Simulation summary

With GFN1-xTB (tight binding), we obtain for h-BN (P6$_{3}$/mmc, No. 194) ((0001) plane strained biaxially by -4.5%) (remark: doubtful) a direction-averaged hole mass m$_{h}$ (harmonic mean) of 1.146 m_e.